{"compound": "CsVSe₂ (cesium vanadium selenide)", "space_group": "C2/c", "system": "(001) facet, slab thickness = 8.0 Å", "method": "PBEsol", "conduction band minimum below the vacuum level [eV]": 3.76}
{"compound": "BaTiP₂O₈", "space_group": "P3̄", "method": "HSE06", "median optical transition energy E_med [eV]": 11.86}
{"compound": "Zr₂NbVO₈F₂", "space_group": "Cm", "method": "HSE06", "E_f [eV/atom]": -3.15}
{"compound": "RaPtBr₆ (radium platinum bromide)", "space_group": "R3̄m", "method": "DD-r2SCANH", "calculated energy gap [eV]": 2.45}
{"compound": "PtTe (platinum telluride)", "space_group": "R3̄m", "method": "rev-vdW-DF2", "electronic DOS in a window of about ±0.4 eV centered on the Fermi energy [states/eV per atom]": 0.459}
{"compound": "intermetallic RhSn₂", "space_group": "I4/mcm", "system": "substitutional Cr impurity at the Rh site (Cr_Rh), 1 out of 8", "method": "AM05", "electronic DOS in a window of about ±0.4 eV centered on the Fermi energy [states/eV per atom]": 0.431, "near-EF spin polarization [%]": -4.67, "highest spin moment of any atom [μ_B]": 2.548}
{"compound": "PdAu2In", "space_group": "P4/mmm", "method": "r2SCAN+SOC", "electronic DOS in a window of about ±0.4 eV centered on the Fermi energy [states/eV per atom]": 0.392}
{"compound": "HfVO₄ (hafnium vanadium oxide)", "space_group": "C2/m", "method": "PBEsol", "lowest zone-center optical phonon frequency (negative if imaginary) [cm-1]": 80.95}